First-principles data

an O vacancy with added F near the interface of amorphous HfO2 on amorphous In3GaZn2O8, 6.4 Å into the amorphous In3GaZn2O8 from interface 1 by DFT-r2SCAN (remark: one site in one model; shallow levels aren't counted) => stable charge across the gap of amorphous In3GaZn2O8 1 e